We ran HSE06 hybrid DFT on the (110) face of PtIrGe₄ [I4₁/amd] (6.3 Å film) (remark: doubtful: it includes the strain energy of another functional's geometry) and found that its surface energy is 1.1 J/m2.
When the (11-20) surface of Co3AgCu2 [P3m1] (7.7 Å film) is calculated with GGA-PBEsol, the surface energy is 1.9 J/m2.
When the (100) face of InPtRhHf [I4̄m2] (8.4 Å film) is calculated with DFT-LDA (remark: doubtful: it includes the strain energy of another functional's geometry), the surface energy is 2.1 J/m2.
When the (010) surface of Li2ZrO3 [Cmmm] (14.2 Å film) is calculated with HSE06 hybrid DFT, the surface energy is 0.6 J/m2.
We ran PET-OMat-S (machine-learned potential) on the (110) surface of TiMnRuAl [F-43m] (4.2 Å film) and found that its surface energy is 2.0 J/m2.
We ran DFT-LDA on the (100) surface of Mg2MnSe3 [Imm2] (6.3 Å film) (remark: not the ground state; doubtful: it includes the strain energy of another functional's geometry) and found that its surface energy is 0.6 J/m2.
We ran GGA-PBEsol on the (110) face of Sc₈C₂N₃ [C2/m] (16.6 Å film) and found that its surface energy is 1.7 J/m2.
When the (112̄0) face of ScLuLa₂O₆ [P3m1] (5.6 Å film) is calculated with r2SCAN meta-GGA, the surface energy is 1.2 J/m2.